A K atom occupying a Ru lattice site in ruthenium aluminide (Pm-3m, #221) (Δμ_i ≤ 0 and vacancy E_f ≥ 0 as the only bounds on the rich limits, no limits from other compounds) was studied in optB86b-vdW on r2SCAN geometries (remark: not checked against measurements; may not be converged with the cell's size), where its defect formation energy of dissolved K, Ru-rich chemical potentials, bulk K reference equals 5.19 eV and its defect formation energy of dissolved K, Al-rich chemical potentials, bulk K reference equals 3.93 eV.
A metal with a share of the trapped electrons at an O vacancy (charge 0) in low-density non-crystalline InGaZnO4 (mass density 5.53 g/cm³) was studied in HSE06 on r2SCAN geometries (remark: such values missed their lab check, which had only other elements; a learned potential made the glass; some sites may ionize in a larger cell; some sites include a lasting rearrangement of the glass), where its mean absolute ¹¹⁵In NQCC (C_Q) for the 3 sites with 5 O in the first coordination shell equals 242 MHz.